Computed values

Q: What does DFT (PBEsol) give for orthorhombic Nd2Co2Al in Immm, orthorhombic?
A: The E_form is -0.24 eV atom⁻¹.

Task: estimate the harmonic phonons in HSE06 (as a correction to r²SCAN's, with PBEsol+U's Born charges) result for orthorhombic La3FeO6 in Cmc2_1, orthorhombic.
Answer: HSE06 mean phonon frequency ⟨ω⟩ 288 1/cm, HSE06 zero-point energy 53.6 meV atom⁻¹, lowest phonon frequency at cell-doubling wavevectors (HSE06, negative if imaginary) 42 1/cm, maximum phonon frequency (HSE06) 656 1/cm, HSE06 rms displacement of O along one axis at 0 K 0.0595 angstrom and O mean force constant ⟨F⟩ from HSE06 145 N/m

Q: What does DFT (r2SCAN) give for cubic BiCu3Ni4O12 in Im-3, cubic?
A: The K_0 is 220 GPa.

Task: estimate the a calculation of effective masses (r²SCAN on HSE06's structure, without spin-orbit coupling) result for tetragonal SrTa2Sb2O9 in I4/mmm, tetragonal.
Answer: electron density-of-states effective mass 0.82 m0, hole density-of-states effective mass 5.50 m0, ⟨m_h*⟩ 3.76 m0, closest approach in energy of the next band to the lowest conduction band in the vicinity of the CBM 0.00 eV, m*_e along the lightest axis 0.41 m0 and heaviest principal electron mass 3.67 m0

Task: estimate the a calculation of effective masses (r²SCAN on HSE06's structure, without spin-orbit coupling) result for cubic ordered Cd0.25Zn0.75Te in P-43m, cubic.
Answer: VB1–VB2 splitting at the VBM 0.00 eV

Task: estimate the DFT (r2SCAN) result for SrMg2F6 in P-31m.
Answer: E_form -3.95 eV atom⁻¹

Q: What does DFT (r2SCAN) give for rhombohedral RbDyO2 in R-3m, rhombohedral?
A: The crystallographic density D_x is 6.82 g/cm^3 and the decomposition energy ΔE_d (compound minus competing phases) is -110 meV atom⁻¹.

Q: What does DFT (r2SCAN) give for orthorhombic LuPt5 in Cmmm, orthorhombic?
A: The net magnetic moment μ is 0.00 μB/atom.